When CoTi2Te5 [P-3m1] is calculated with r2SCAN+rVV10, the formation energy per atom is -0.64 eV atom⁻¹.

When Sr3Co2O5(OH)2·2H2O [C2] is calculated with r2SCAN+U+rVV10, the G-modulus is 28 GPa and the Young's modulus (Y) is 73 GPa.

We ran r2SCAN+rVV10 on monoclinic ordered AgAlTe1.5S0.5 [C2] and found that its calculated E_g (direct) is 1.70 eV.

We ran DFT-r2SCAN on tetragonal Ga2Ir4FeMn2Zr [P4/mmm] (remark: the magnetic order is undecided) and found that its site magnetic moment (max.) is 3.64 Bohr magnetons, its spontaneous magnetization is 0.19 T, its absolute value of the spin polarization at E_F is 11 % and its lowest energy among non-FM spin configurations, referenced to FM is -41 meV per magnetic atom.

When orthorhombic AlAu5Li2 [Pbam] is calculated with DFT-r2SCAN, the energy release (−ΔE) on reactive uptake of N2 is 4.58 eV per molecule and the first-step gravimetric N2 capacity is 1.4 %.

We ran r2SCAN+rVV10 on Sc4Ge4NO2F27 [Pm] and found that its V/N is 15.1 Å3/atom.

When zinc-blende manganese mononitride is calculated with DFT-PBEsol, the net magnetization is 0.00 μB/atom.

When NiPtS2 [P41] is calculated with PET-MAD, harmonic, on a structure that the potential relaxed and DFT didn't, the lowest zone-center optical phonon frequency (MLIP, imaginary shown as negative) is 47 cm^-1, the ω_max(Γ) (MLIP, no LO-TO splitting) is 453 cm^-1, the lowest phonon frequency at cell-doubling wavevectors from a machine-learning potential (negative if imaginary) is 28 cm^-1, the most negative phonon frequency (MLIP, 0 if no imaginary modes) is 0 cm^-1, the MLIP maximum phonon frequency is 453 cm^-1 and the mean phonon frequency ⟨ω⟩ (MLIP) is 260 cm^-1.

We ran DFT-r2SCAN on cubic Mo3Ta3C [Fd-3m] and found that its net magnetization is 0.00 μB/atom.

We ran DFT-r2SCAN on orthorhombic Al2FeY [Cmcm] and found that its G-modulus is 52 GPa and its Young's modulus (Y) is 129 GPa.

When Sm16AsS15 [Im-3m] is calculated with DFT-r2SCAN, the formation energy per atom is -2.28 eV atom⁻¹.

When trigonal Sn3Ca9O [P-3m1] (start: HSE06) is calculated with G0W0@HSE06 with spin-orbit coupling, the G₀W₀ margin of the topological class is 0.65 eV and the signed inversion gap at the G0W0 level (negative when bands are inverted) is 0.65 eV.